Simulation summary

Ag2HgSiTe4 in I-42m was studied in r2SCAN+rVV10, where its compression modulus equals 48 GPa.
BaIn₂As₂ in P2₁/m, no. 11 was studied in r2SCAN meta-GGA, where its mass density equals 5.75 g/cc, its formation energy with respect to competing phases equals -16 meV per atom and its E_coh equals 3.32 eV atom⁻¹.